Computed values

Q: What does PBE give for RuPdNi2Ge4 [Pm]?
A: The energy of formation is -0.31 eV per atom.

Task: estimate the PBE+D3(BJ) result for rocksalt potassium bromide [Fm$\bar{3}$m] (at 1 GPa).
Answer: hole mass (harmonic mean over directions) 1.221 m_e

Task: estimate the PBE result for In$_4$V$_2$O$_7$ [P$\bar{3}$m1].
Answer: volume 18.4 Å³ per atom

Task: estimate the PET-OMAD-S (machine-learned potential) result for 2H-SiGe.
Answer: shear modulus (Hill average) 47.13 GPa, Young's modulus (Hill average) 117.4 GPa and energy relative to the R-3m structure 0.74 meV/atom

Task: estimate the PBEsol result for GeSi2N4 [Pm] (+3% biaxial strain in the (001) plane).
Answer: lattice constant a 7.991 Å, lattice constant b 3.056 Å, lattice constant c 7.683 Å, density 3.821 g/cm³, mean distance to the nearest neighbour 1.770 Å and shortest distance from Ge to its first shell of neighbours 1.821 Å

Task: estimate the PBE result for B2 ruthenium monosilicide (+2% biaxial strain in the (001) plane).
Answer: volume 13.0 Å³ per atom

Q: What does LAK give for HfWN$_2$ [P$\bar{6}$]?
A: The density of states within about 0.4 eV of the Fermi level is 0.143 states/eV per atom.

Task: estimate the PBE result for Zr$_2$Co$_{12}$AlSn$_{11}$ [P$\bar{6}$m2].
Answer: volume 16.0 Å³ per atom